Compound	Symmetry	System	Functional	Remark	Average DOS within approximately ±0.2 eV of the Fermi level [states/eV per atom]
Ru	-	-	DFT-PBEsol	-	0.791
rock-salt LaAs	Fm-3m, no. 225	(110) plane strained biaxially by -1.5%	PBE+D4	doubtful	0.119